Task: estimate the r2SCAN+rVV10 result for the reaction Ru(PhEt)* + H2 → Ru(H2)* + PhEt (with the co-reactant's H-H bond parted) on amorphous Si3N4 with 4.3 NH2 and 4.3 NH per nm², carrying the product of Ru(PhEt)(Et-chd) → Ru(PhEt)* + Et-chd (slab cell with a surface area of 1.16 nm²) (remark: not checked against measurements; its edge-sharing tetrahedra may be unusually reactive; one patch of a glass that a learned potential made; the precursor's own reaction is doubtful; the reference surface relaxed to a lower form; the slab has a lower form; the surface rearranged as it relaxed).
Answer: ΔEr for non-interacting reactants going to non-interacting products 0.44 eV

Q: What does rev-vdW-DF2//r2SCAN+rVV10 give for the reaction O-[C6H12BO2]* + Hf(NMe2)4 → O-Hf(NMe2)3* + [C6H12BO2]NMe2 (Hf(NMe2)4 = tetrakis(dimethylamido)hafnium) at a full inhibitor layer of pinacolborane (bound by HBpin + H* → BC6H12O2* + H2; 3.3 per nm²), less one molecule per cell, on a-HfO2 (6.7 OH/nm²) (slab cell with a surface area of 1.19 nm²) (remark: not checked against measurements; one patch of a glass that a learned potential made)?
A: The reaction energy from the separated reactants to the adsorbed products is 0.53 eV and the ΔEr for non-interacting reactants going to non-interacting products is 0.09 eV.

Task: estimate the r2SCAN+rVV10 result for the reaction RuCpEt(CO)2 → RuC7H5O2* + C2H5* (RuCpEt(CO)2 = dicarbonyl(cyclopentadienyl)(ethyl)ruthenium) on amorphous-like RuO2 layer on Ru(0001) with 3.8 surface OH per nm² (modelling Ru's native oxide) (slab cell with a surface area of 1.57 nm²) (remark: not checked against measurements; one patch of a glass that a learned potential made).
Answer: ΔE, separated reactants → adsorbed products, annealed surface -1.88 eV

Task: estimate the rev-vdW-DF2//r2SCAN+rVV10 result for the reaction Si2Cl6 → SiCl3* + SiCl3* at a full inhibitor layer of aniline (bound by aniline → C6H6N* + ½ H2; 4.5 per nm²) on TiN (100), bare (slab cell with a surface area of 1.78 nm²) (remark: not checked against measurements; a product has no bond to the surface, and might desorb; other bonds change too; the inhibitors move aside, over an unknown barrier).
Answer: reaction energy from the separated reactants to the adsorbed products 2.49 eV

Task: estimate the rev-vdW-DF2//r2SCAN+rVV10 result for the reaction Ru(acac)2(CO)2 → Ru(acac)(CO)2* + acac* (Ru(acac)2(CO)2 = bis(acetylacetonato)dicarbonylruthenium) at a full inhibitor layer of aniline (bound by aniline → C6H6N* + ½ H2; 5.4 per nm²), less one molecule per cell, on clean (111) facet of Cu (slab cell with a surface area of 1.48 nm²) (remark: not checked against measurements; a product has no bond to the surface, and might desorb; a surface atom is drawn up, over an unknown barrier; the inhibitors move aside, over an unknown barrier).
Answer: reaction energy from the separated reactants to the adsorbed products 1.47 eV

Q: What does r2SCAN+rVV10 give for the reaction Ru(acac)2(CO)2 → RuC12H14O6* (in which the surface's Si-Si bond parts; Ru(acac)2(CO)2 = bis(acetylacetonato)dicarbonylruthenium) on Si(100)-(2×1):H with one H per dimer atom (slab cell with a surface area of 2.36 nm²) (remark: not checked against measurements)?
A: The reaction energy from the separated reactants to the adsorbed products is -0.15 eV.

Task: estimate the r2SCAN+rVV10 result for the reaction [C4H9S]* + Hf(NMe2)4 → NMe2* + [C4H9S]Hf(NMe2)3 (Hf(NMe2)4 = tetrakis(dimethylamido)hafnium) at a full inhibitor layer of butanethiol (bound by BuSH → C4H9S* + ½ H2; 5.0 per nm²), less one molecule per cell, on (110)-oriented Mo with a (2×1) superstructure of O in threefold hollows (one O per two surface Mo atoms) (slab cell with a surface area of 1.82 nm²) (remark: not checked against measurements; the reference layer relaxed to a lower form).
Answer: reaction energy from the separated reactants to the adsorbed products 1.01 eV

Task: estimate the HSE06-D3(BJ)//r2SCAN+rVV10 result for the reaction O-[C3H9Si]* + Ni(dmap)2 → O-Ni(dmap)* + [C3H9Si]dmap (Ni(dmap)2 = bis(1-dimethylamino-2-propoxo)nickel) at a full inhibitor layer of (dimethylamino)trimethylsilane (bound by SiMe3(NMe2) + H* → SiC3H9* + C2H7N; 2.8 per nm²) on amorphous SiO2 with 4.1 OH per nm² (1.45 nm² cell) (remark: not checked against measurements; one patch of a glass that a learned potential made; the slab has a lower form).
Answer: reaction energy from the separated reactants to the adsorbed products 1.32 eV and ΔEr for non-interacting reactants going to non-interacting products 0.38 eV

Q: What does optB88-vdW//r2SCAN+rVV10 give for the reaction Ru(tmm)(CO)3 → Ru(tmm)(CO)2* + CO* (Ru(tmm)(CO)3 = tricarbonyl(trimethylenemethane)ruthenium) at a full inhibitor layer of (dimethylamino)trimethylsilane (bound by SiMe3(NMe2) → SiC3H9* + C2H6N*; 1.1 per nm²) on (2×2) oxygen-covered Ru(0001) surface (¼ ML in threefold hcp sites) (slab cell with a surface area of 1.76 nm²) (remark: not checked against measurements; the inhibitors move aside, over an unknown barrier)?
A: The reaction energy from the separated reactants to the adsorbed products is -1.51 eV.

Q: What does r2SCAN+rVV10 give for the reaction MoCl5 → MoCl4* + Cl* at a full inhibitor layer of ethanol (bound by EtOH → C2H5O* + ½ H2; 5.4 per nm²) on bare Co(0001) (1.47 nm² cell) (remark: not checked against measurements; a product has no bond to the surface, and might desorb)?
A: The reaction energy from the separated reactants to the adsorbed products is -2.17 eV.

Task: estimate the r2SCAN+rVV10 result for the reaction MoCl5 → MoCl4* + Cl* at a full inhibitor layer of butanethiol (bound by BuSH → C4H9S* + ½ H2; 5.3 per nm²) on (110)-oriented W with a (2×1) superstructure of O in threefold hollows (one O per two surface W atoms) (slab cell with a surface area of 1.70 nm²) (remark: not checked against measurements; a product has no bond to the surface, and might desorb; includes a rearrangement of the surface; the inhibitors move aside, over an unknown barrier).
Answer: reaction energy from the separated reactants to the adsorbed products -0.84 eV

Task: estimate the rev-vdW-DF2//r2SCAN+rVV10 result for the reaction O-H* + Hf(NMe2)4 → O-Hf(NMe2)3* + HNMe2 (Hf(NMe2)4 = tetrakis(dimethylamido)hafnium) on Si0.5Ge0.5(100) with OH on each dimer's Si and H on its Ge, on alternate sides of the row (slab cell with a surface area of 1.22 nm²) (remark: not checked against measurements; one random arrangement of the alloy).
Answer: reaction energy from the separated reactants to the adsorbed products -2.08 eV, ΔEr for non-interacting reactants going to non-interacting products -1.40 eV and energy required to desorb the gaseous product 0.69 eV

Q: What does optB88-vdW//r2SCAN+rVV10 give for the reaction MoCl5 → MoCl4* + Cl* at a full inhibitor layer of bis(dimethylamino)dimethylsilane (bound by SiMe2(NMe2)2 + H* → SiC4H12N* + C2H7N; 2.0 per nm²), less one molecule per cell, on a-MoO3 with 4.1 OH/nm² (Mo native oxide model) (slab cell with a surface area of 1.46 nm²) (remark: not checked against measurements; a surface atom is drawn up, over an unknown barrier; one patch of a glass that a learned potential made; the reference layer relaxed to a lower form)?
A: The reaction energy from the separated reactants to the adsorbed products is -1.34 eV.